First-principles data

- iron vanadium molybdenum oxide (FeVMoO7) [P-1], ion: Li, by: interstitial, directions: 1: a learned potential (on structures that it relaxed and DFT didn't) ML-potential diffusion barrier for interstitial lithium along the most favourable path 0.88 eV
- gadolinium hafnium oxide (Gd2HfO5) [Cmcm], ion: Li, by: interstitial, directions: 1: a learned potential (on structures that it relaxed and DFT didn't) ML-potential diffusion barrier for interstitial lithium along the most favourable path 0.80 eV